| compound | space group | functional | result |
|---|---|---|---|
| NbPd9Cu2 | P4/mmm | r2SCAN | mean Nb Bader volume 12.3 Å^3; mean Pd Bader volume 15.5 Å^3; mean Cu Bader volume 11.5 Å^3 |
| NiRh2Pd | P4/mmm, #123 | r2SCAN | logarithmic volume derivative of the magnetic moment 1.89; bulk modulus 215 GPa |
| C10H6Cl6HgN2 | P-4b2, #117 | r2SCAN+rVV10 | E_f -0.16 eV per atom |
| Ag2GeTe3 | Cc | r2SCAN+rVV10 | C46 -4.6 GPa |
| Zr4Rh3Au | Imm2, #44 | r2SCAN | unscreened plasma frequency 3.79 eV; root-mean-square Fermi velocity 3.60 ×10⁵ m/s; product of electrical resistivity ρ and carrier mean free path λ 13.2 ×10⁻¹⁶ Ω m²; smallest intraband plasma frequency 3.11 eV; Drude plasma energy (maximum over directions) 4.25 eV; resistivity × MFP along the best axis 11.4 ×10⁻¹⁶ Ω m² |
| Ca2ZnP2 | P63/mmc, #194 | r2SCAN+SOC | valence-band spin splitting 0.00 meV; valence-band spin-splitting constant 0.00 eV Å; spin splitting of the conduction band 0.00 meV; conduction-band spin-splitting coefficient α 0.00 eV Å |
| Rb2SrP2O6 | C2/m | r2SCAN | effective electron mass at 9° to the a* axis 0.55 m_e; electron effective mass along the b axis 0.59 m_e; electron effective mass in a direction tilted 9 degrees from the c axis 0.78 m_e |
| Pt5AlP | P4/mmm, #123 | r2SCAN | nearest-neighbour bond length d(Pt–P) 2.44 Å; nearest-neighbour bond length d(Pt–Al) 2.77 Å |
| Na3H2F | C2/c, #15 | r2SCAN | calculated min. direct gap 4.89 eV |
| LaNdCu2O4 | P-3m1, #164 | r2SCAN | energy offset between the first and second valence bands 0.00 eV |
| Hf2VRh | P4/mmm | r2SCAN | E_f -0.52 eV per atom |
| AlP3 | R-3m, #166 | r2SCAN | ρλ along the worst axis 208 ×10⁻¹⁶ Ω m² |